Compound	Case	Theory	Remark	Result
a-Ga2O3	O atom (bonded to 3 Ga at 1.83 to 1.95 Å) (the lower in coupling of 2 such), defect-free, melt-quenched sample 1	r2SCAN meta-GGA	such values missed their lab check; a learned potential made the glass	oxygen-17 quadrupolar coupling C_Q -4.71 MHz; η_Q 0.87
amorphous InGaZnO4	O atom (bonded to 3 In and 1 Zn; 2.61 Å from the defect) at an O vacancy (charge 0; the missing O was bonded to 3 In and 1 Ga; nearest metals Ga at 1.4 Å, In at 1.9 Å, In at 2.2 Å, In at 2.6 Å and Ga at 3.4 Å)	r2SCAN meta-GGA	such values missed their lab check; a learned potential made the glass	oxygen-17 quadrupolar coupling C_Q 1.57 MHz; η_Q 0.60
amorphous phase of In-Ga-Zn-O with 1:2:1 cation stoichiometry	O atom (bonded to 3 Ga; to 3 Ga and 1 Zn without the defect; 3.59 Å from the defect) at an O vacancy holding two H (charge +2; as one H on metal and a hydroxyl; the missing O was bonded to 2 In, 1 Ga and 1 Zn; nearest metals Zn at 2.0 Å, Ga at 2.1 Å, In at 2.5 Å, In at 2.9 Å and Ga at 3.2 Å)	r2SCAN meta-GGA	such values missed their lab check; a learned potential made the glass	oxygen-17 quadrupolar coupling C_Q 3.78 MHz; η_Q 0.67
amorphous phase of In-Ga-Zn-O with 2:3:1 cation stoichiometry	O atom (bonded to 1 In, 2 Ga and 1 Zn at 1.83 to 2.37 Å), defect-free, melt-quenched sample 1	HSE06 on r²SCAN geometries	such values missed their lab check; a learned potential made the glass	oxygen-17 quadrupolar coupling C_Q 4.36 MHz
amorphous phase of In-Ga-Zn-O with 4:2:3 cation stoichiometry	O atom (bonded to 1 In and 2 Ga; to 1 In, 2 Ga and 1 Zn without the defect; 3.47 Å from the defect) at interstitial H (charge -1; as H on metal; nearest metals In at 1.8 Å, In at 2.0 Å, Ga at 2.8 Å, Zn at 3.3 Å and Zn at 3.4 Å)	HSE06 on r²SCAN geometries	such values missed their lab check; a learned potential made the glass; usually not the lowest form at this charge; includes a lasting rearrangement of the glass	oxygen-17 quadrupolar coupling C_Q -3.37 MHz
amorphous phase of In-Ga-Zn-O with 2:1:3 cation stoichiometry	O atom (bonded to 2 In and 2 Zn; 3.63 Å from the defect) at an O vacancy (charge +2; the missing O was bonded to 1 In, 1 Ga and 2 Zn; nearest metals Zn at 2.1 Å, Zn at 2.2 Å, In at 2.4 Å, Ga at 2.5 Å and In at 3.0 Å)	r2SCAN meta-GGA	such values missed their lab check; a learned potential made the glass	oxygen-17 quadrupolar coupling C_Q -3.22 MHz; η_Q 0.48
amorphous phase of In-Ga-Zn-O with 2:1:1 cation stoichiometry	O atom (bonded to 1 In, 1 Ga and 1 Zn at 1.83 to 2.08 Å) (the lower in coupling of 2 such), defect-free, melt-quenched sample 5	r²SCAN with semicore states	such values missed their lab check; a learned potential made the glass	oxygen-17 quadrupolar coupling C_Q 5.31 MHz
amorphous In-Ga-Zn oxide (In:Ga:Zn = 2:2:1)	O atom (bonded to 2 In and 1 Ga; 1.82 Å from the defect) at interstitial H (charge +1; as a hydroxyl; nearest metals In at 2.4 Å, In at 2.6 Å, Ga at 2.7 Å, In at 3.1 Å and In at 3.3 Å)	r2SCAN meta-GGA	such values missed their lab check; a learned potential made the glass; includes a lasting rearrangement of the glass	oxygen-17 quadrupolar coupling C_Q 4.85 MHz; η_Q 0.69